DFT results

O vacancy near the interface of SiO2 on the (0001) and (000-1) faces of 4H-SiC, 5.2 Å into the amorphous SiO2 from interface 1, the Si face, (0001), of 4H-SiC against SiO2, total charge +1, reaction: Si-H-Si → Si-Si + H on a nearby anion
functional: HISS + transition-state theory with a kT/h prefactor
remark: one path at one site in one model; not checked against measurements
log10 of the zero-point-energy-corrected forward reaction frequency in Hz (s⁻¹) at 125 °C: -20.3
log10 of the zero-point-energy-corrected forward reaction frequency in Hz (s⁻¹) at 400 °C: -6.5

missing O atom near the interface of a HfSiO4 film on Si(001), 0.9 Å into the amorphous HfSiO4 from interface 1, the upper (001) face of Si against HfSiO4, total charge 0, reaction: Si-Si + H2 → Si-H + H-Si
functional: HISS + transition-state theory with a kT/h prefactor
remark: one path at one site in one model; not checked against measurements
log10 of the zero-point-energy-corrected forward reaction frequency in Hz (s⁻¹) at 125 °C: -6.5
log10 of the zero-point-energy-corrected forward reaction frequency in Hz (s⁻¹) at 400 °C: 1.6
log10 of the backward rate constant in s⁻¹, including ZPE correction, at 125 °C: -16.1
log10 of the backward rate constant in s⁻¹, including ZPE correction, at 400 °C: -4.0

unsaturated bond on a Ga atom bonded to three N atoms, close to the interface of SiO2 on the polar faces of GaN, 0.7 Å into the GaN from interface 1, the Ga face, (0001), of GaN against SiO2, total charge 0, reaction: among the atoms of Ga-H + H2O, a step that breaks Ga-H and O-H and forms Ga-O, Ga-H and H-H
functional: r2SCAN+rVV10 + transition-state theory with a kT/h prefactor
remark: one path at one site in one model; a more direct path may be much lower; not checked against measurements
log10 of the zero-point-energy-corrected forward reaction frequency in Hz (s⁻¹) at 125 °C: 1.7
log10 of the zero-point-energy-corrected forward reaction frequency in Hz (s⁻¹) at 400 °C: 6.5

O vacancy near the interface of amorphous SiO2 on monolayer MoS2, 8.0 Å into the amorphous SiO2 from interface 1, total charge 0, reaction: Si-Si + H2 → Si-H + H-Si
functional: HISS + transition-state theory with a kT/h prefactor
remark: one path at one site in one model; may include a change elsewhere in the stack; not checked against measurements
log10 of the zero-point-energy-corrected forward reaction frequency in Hz (s⁻¹) at 125 °C: -15.7
log10 of the zero-point-energy-corrected forward reaction frequency in Hz (s⁻¹) at 400 °C: -3.8
log10 of the backward rate constant in s⁻¹, including ZPE correction, at 125 °C: -29.7
log10 of the backward rate constant in s⁻¹, including ZPE correction, at 400 °C: -12.0

Si0.75Ge0.25(110)/SiO2 interface with Si0.75Ge0.25 pseudomorphically strained to Si, Si dangling bond (backed by three Si, a centre of the Pb family) near the interface, 0.9 Å into the Si0.75Ge0.25 from interface 1, total charge 0, reaction: Si-H + H2O → Si-OH + H2
functional: r2SCAN + transition-state theory with a kT/h prefactor
remark: one path at one site in one model; not checked against measurements
log10 of the zero-point-energy-corrected forward reaction frequency in Hz (s⁻¹) at 125 °C: -4.5
log10 of the zero-point-energy-corrected forward reaction frequency in Hz (s⁻¹) at 400 °C: 2.9
log10 of the backward rate constant in s⁻¹, including ZPE correction, at 125 °C: -11.3
log10 of the backward rate constant in s⁻¹, including ZPE correction, at 400 °C: -1.2